DFT results

HSE06 gives orthorhombic KAu2PSe4 (space group I222) a lowest optical-branch frequency at the BZ center (negative for an imaginary mode) of 20.30 1/cm.
LDA gives CsCl<sub>3</sub> (space group No. 166) a hole conductivity effective mass (directional harmonic mean) of 2.469 m_e, a G<sub>Hill</sub> of 8.94 GPa, a VRH-averaged elastic modulus E of 23.43 GPa, an elastic modulus C<sub>11</sub> of 38.50 GPa and an elastic modulus C<sub>12</sub> of 16.42 GPa.